DFT results

C5H8N2O3 (P21) / r2SCAN+rVV10 / m*_DOS (electrons) 5.8 mₑ / effective conduction band density of states (300 K) 3.5e+20 cm⁻³ / CB1–CB2 separation 0.26 eV / mh* 6.0 mₑ / mh* (DOS) 5.9 mₑ / effective valence band density of states (300 K) 3.6e+20 cm⁻³
Cs3Dy3S8Zr (R-3m) / r2SCAN+rVV10 / m*_DOS (electrons) 0.62 mₑ / effective conduction band density of states (300 K) 1.2e+19 cm⁻³ / CB1–CB2 separation 0.26 eV / mh* 0.88 mₑ / mh* (DOS) 2.1 mₑ / effective valence band density of states (300 K) 7.6e+19 cm⁻³